First-principles data

Task: estimate the r2SCAN+U (on a learned potential's structures, which DFT didn't relax again where its forces were small, with any size correction from that potential's own relaxations) result for Tm₂V₂O₇ pyrochlore (ion: O, by: vacancy, directions: 3) (remark: here with no correction for the supercell's size).
Answer: migration barrier E_m for 3D O diffusion by the vacancy mechanism 0.23 eV